Simulation summary

According to HSE06 (partly with r2SCAN force constants) + T-matrix and Boltzmann transport, Na replacing B (Na_B) in cubic boron nitride (defect conc. 1E20/cm3, q = +1, 3 unpaired e⁻, excl. free-carrier scattering) (remark: the same calculation in r2SCAN missed its lab check on dopants that give free carriers; leaves out scattering by the defect's spin or reorientation; from a small supercell, whose images affect the defect strongly) has a lattice thermal conductivity at 300 K with defect scattering from the mass difference only of 667 W/m-K. According to PBEsol (partly with r2SCAN force constants) + T-matrix and Boltzmann transport, In replacing Si (In_Si) in 3C-silicon carbide [F-43m] (defects of charge -1 at 1 × 10²⁰ cm⁻³, no scattering by free electrons or holes) (remark: the same calculation in r2SCAN missed its lab check on dopants that give free carriers; the defect's scattering is probably a little low; may not be converged in the phonon mesh; from a small supercell, whose images affect the defect strongly) has a phonon thermal conductivity at 300 K with defect-induced force-constant changes but no mass difference of 341 W/m-K. At the r2SCAN + T-matrix and Boltzmann transport level, the H interstitial (H_i) in monoclinic hafnium oxide (charge state -1, free-carrier scattering neglected, defect concentration 1 × 10²⁰ cm⁻³, directionally averaged) (remark: this method missed its lab check on dopants that give free carriers; the defect's scattering is probably a little low; the host's anharmonic force constants fit less well than usual) shows a lattice thermal conductivity at 300 K with defect scattering from force-constant changes only (defect mass neglected) of 11.5 W/m-K. At the HSE06 (partly with r2SCAN force constants) + T-matrix and Boltzmann transport level, Sc on Al's site in wurtzite AlN [P63mc] (neutral, 1e20 defects/cm³) (remark: the same calculation in r2SCAN missed its lab check) shows a κ_lat perpendicular to c at 300 K of 205 W/m-K and a κ_L ∥ c at 300 K of 191 W/m-K. At the PBEsol (partly with r2SCAN force constants) + T-matrix and Boltzmann transport level, N on O's site in rutile SnO2 [P42/mnm] (charge -1, no free-carrier scattering, 1e20 defects/cm³) (remark: the same calculation in r2SCAN missed its lab check on dopants that give free carriers; the defect's scattering is probably a little low) shows a κ_lat perpendicular to c at 300 K of 31.2 W/m-K and a κ_L ∥ c at 300 K of 45.9 W/m-K. At the PBEsol (partly with r2SCAN force constants) + T-matrix and Boltzmann transport level, P replacing Ga (P_Ga) in corundum-type gallium oxide (charge state +2, free-carrier scattering neglected, defect concentration 1 × 10²⁰ cm⁻³, directionally averaged) (remark: the same calculation in r2SCAN missed its lab check on dopants that give free carriers; the defect's scattering is probably a little low) shows a lattice contribution to thermal conductivity at 300 K including boundary scattering with L_b = 20 nm of 5.27 W/m-K, a lattice contribution to thermal conductivity at 300 K including boundary scattering with L_b = 100 nm of 8.02 W/m-K and a lattice contribution to thermal conductivity at 300 K including boundary scattering with L_b = 1000 nm of 11.8 W/m-K. At the HSE06 (partly with r2SCAN force constants) + T-matrix and Boltzmann transport level, Be replacing Al (Be_Al) in aluminum antimonide (AlSb) [F-43m] (defects of charge -1 at 1 × 10²⁰ cm⁻³, no scattering by free electrons or holes) (remark: the same calculation in r2SCAN missed its lab check on dopants that give free carriers; the defect's scattering is probably a little low) shows a lattice contribution to thermal conductivity at 300 K including boundary scattering with L_b = 20 nm of 5.70 W/m-K, a lattice contribution to thermal conductivity at 300 K including boundary scattering with L_b = 100 nm of 14.8 W/m-K and a lattice contribution to thermal conductivity at 300 K including boundary scattering with L_b = 1000 nm of 32.4 W/m-K. At the HSE06 (partly with r2SCAN force constants) + T-matrix and Boltzmann transport level, the As interstitial (As_i) in rock-salt magnesium oxide (defects of charge +3 at 1 × 10²⁰ cm⁻³, no scattering by free electrons or holes) (remark: the same calculation in r2SCAN missed its lab check on dopants that give free carriers; the defect's scattering is probably a little low) shows a lattice contribution to thermal conductivity at 300 K including boundary scattering with L_b = 20 nm of 12.6 W/m-K, a lattice contribution to thermal conductivity at 300 K including boundary scattering with L_b = 100 nm of 17.3 W/m-K and a lattice contribution to thermal conductivity at 300 K including boundary scattering with L_b = 1000 nm of 22.3 W/m-K. At the PBEsol (partly with r2SCAN force constants) + T-matrix and Boltzmann transport level, S on C's site in C [Fd-3m] (charge +1, 1 unpaired electron, no free-carrier scattering, 1e20 defects/cm³) (remark: the same calculation in r2SCAN missed its lab check on dopants that give free carriers; leaves out scattering by the defect's spin or reorientation; from a small supercell, whose images affect the defect strongly; the force constants are rough) shows a lattice thermal conductivity at 300 K with defect scattering from the mass difference only of 962 W/m-K and a phonon thermal conductivity at 300 K with defect-induced force-constant changes but no mass difference of 625 W/m-K. At the HSE06 (partly with r2SCAN force constants) + T-matrix and Boltzmann transport level, Sb replacing B (Sb_B) in cubic boron arsenide (charge state +1, 1 unpaired electron, free-carrier scattering neglected, defect concentration 1 × 10²⁰ cm⁻³) (remark: the same calculation in r2SCAN missed its lab check on dopants that give free carriers; leaves out scattering by the defect's spin or reorientation; from a small supercell, whose images affect the defect strongly) shows a lattice thermal conductivity at 300 K with defect scattering from the mass difference only of 153 W/m-K and a phonon thermal conductivity at 300 K with defect-induced force-constant changes but no mass difference of 140 W/m-K. At the PBEsol (partly with r2SCAN force constants) + T-matrix and Boltzmann transport level, interstitial Si in diamond-cubic Ge [Fd-3m] (neutral, 1e20 defects/cm³) (remark: the same calculation in r2SCAN missed its lab check; from a small supercell, whose images affect the defect strongly; the host's gap nearly or wholly closes in this functional) shows a lattice thermal conductivity at 300 K with defect scattering from force-constant changes only (defect mass neglected) of 28.0 W/m-K. According to PBEsol (partly with r2SCAN force constants) + T-matrix and Boltzmann transport, P on Zn's site in ZnInGaO4 [R3m] (ordered model, charge +3, no free-carrier scattering, 1e20 defects/cm³, averaged over directions) (remark: the same calculation in r2SCAN missed its lab check on dopants that give free carriers; the real, disordered material conducts heat much less well) has a lattice thermal conductivity at 300 K with defect scattering from the mass difference only of 22.4 W/m-K. According to r2SCAN + T-matrix and Boltzmann transport, interstitial B in beta-Si3N4 [P63/m] (charge +1, no free-carrier scattering, 1e20 defects/cm³, averaged over directions) (remark: this method missed its lab check on dopants that give free carriers; the defect's scattering is probably a little low; this method makes the pure crystal's conductivity far too high) has a lattice thermal conductivity at 300 K with defect scattering from force-constant changes only (defect mass neglected) of 108 W/m-K. At the r2SCAN + T-matrix and Boltzmann transport level, Fe replacing Ge (Fe_Ge) in zinc-blende GeSi (ordered model, charge q = 0, n_def = 1×10²⁰ cm⁻³) (remark: this method missed its lab check; the real, disordered material conducts heat much less well) shows a lattice thermal conductivity at 300 K with defect scattering from the mass difference only of 118 W/m-K and a phonon thermal conductivity at 300 K with defect-induced force-constant changes but no mass difference of 86.9 W/m-K. According to HSE06 (partly with r2SCAN force constants) + T-matrix and Boltzmann transport, Ag on Si's site in diamond cubic Si [Fd-3m] (charge +1, no free-carrier scattering) (remark: the same calculation in r2SCAN missed its lab check on dopants that give free carriers; may not be converged in the phonon mesh; rough, as it's largely extrapolated to long waves; rough, as its electronic state depends on the k-points; rough, as an atom is too loosely held to be harmonic; the force constants are rough) has a 300 K lattice thermal conductivity at a defect density of 1E21 cm-3 of 9.28 W/m-K. According to r2SCAN + T-matrix and Boltzmann transport, Mo on Ga's site in wurtzite GaN [P63mc] (charge +3, no free-carrier scattering, averaged over directions) (remark: this method missed its lab check on dopants that give free carriers; the defect's scattering is probably a little low) has a lattice thermal conductivity at 300 K for a defect concentration of 1 × 10¹⁷ cm⁻³ of 240 W/m-K, a lattice component of the thermal conductivity at 300 K with 1 × 10¹⁸ defects per cm³ of 235 W/m-K, a phonon contribution to the thermal conductivity at 300 K with 1 × 10¹⁹ defects per cm³ of 203 W/m-K, a lattice thermal conductivity (LTC) with 1 × 10^20 defects/cm^3 at T = 300 K of 124 W/m-K and a 300 K lattice thermal conductivity at a defect density of 1E21 cm-3 of 52.5 W/m-K. According to r2SCAN + T-matrix and Boltzmann transport, Li replacing In (Li_In) in cubic indium phosphide [F-43m] (defects of charge -2 at 1 × 10²⁰ cm⁻³, no scattering by free electrons or holes) (remark: this method missed its lab check on dopants that give free carriers; the change in the bonds probably reaches beyond the atoms calculated) has a lattice thermal conductivity at 300 K with defect scattering from the mass difference only of 33.0 W/m-K. At the PBEsol (partly with r2SCAN force constants) + T-matrix and Boltzmann transport level, P replacing Zn (P_Zn) in zincite (zinc oxide) (defects of charge +3 at 1 × 10²⁰ cm⁻³, no scattering by free electrons or holes) (remark: the same calculation in r2SCAN missed its lab check on dopants that give free carriers; the defect's scattering is probably a little low) shows a κ_lat perpendicular to c at 300 K of 21.6 W/m-K and a κ_L ∥ c at 300 K of 23.7 W/m-K. According to PBEsol (partly with r2SCAN force constants) + T-matrix and Boltzmann transport, Al replacing In (Al_In) in zinc-blende indium arsenide [F-43m] (uncharged defects, concentration 1×10^20 cm^-3) (remark: the same calculation in r2SCAN missed its lab check; the host's gap nearly or wholly closes in this functional) has a lattice thermal conductivity at 300 K with defect scattering from the mass difference only of 16.8 W/m-K and a phonon thermal conductivity at 300 K with defect-induced force-constant changes but no mass difference of 18.7 W/m-K. At the PBEsol (partly with r2SCAN force constants) + T-matrix and Boltzmann transport level, Ga replacing In (Ga_In) in hexagonal indium nitride (uncharged defects at 1E20/cm3, mean over crystal directions) (remark: the same calculation in r2SCAN missed its lab check; the host's gap nearly or wholly closes in this functional) shows a lattice thermal conductivity at 300 K with defect scattering from the mass difference only of 84.5 W/m-K and a phonon thermal conductivity at 300 K with defect-induced force-constant changes but no mass difference of 92.1 W/m-K. According to r2SCAN + T-matrix and Boltzmann transport, C replacing In (C_In) in bixbyite indium oxide [Ia-3] (In position with site symmetry C2, charge state q = +1, C off-centre in the optimised geometry, similar to an interstitial with a neighbouring vacancy, phonon scattering by mobile carriers omitted) (remark: this method missed its lab check on dopants that give free carriers; the defect's scattering is probably a little low; rough, as it's largely extrapolated to long waves; rough, as an atom is too loosely held to be harmonic) has a 300 K lattice thermal conductivity at a defect density of 1E21 cm-3 of 4.26 W/m-K. At the PBEsol (partly with r2SCAN force constants) + T-matrix and Boltzmann transport level, Sb replacing Ga (Sb_Ga) in zinc-blende gallium arsenide [F-43m] (defects of charge +2 at 1 × 10²⁰ cm⁻³, no scattering by free electrons or holes) (remark: the same calculation in r2SCAN missed its lab check on dopants that give free carriers; the defect's scattering is probably a little low; the change in the bonds probably reaches beyond the atoms calculated; from a small supercell, whose images affect the defect strongly) shows a phonon thermal conductivity at 300 K with defect-induced force-constant changes but no mass difference of 31.1 W/m-K.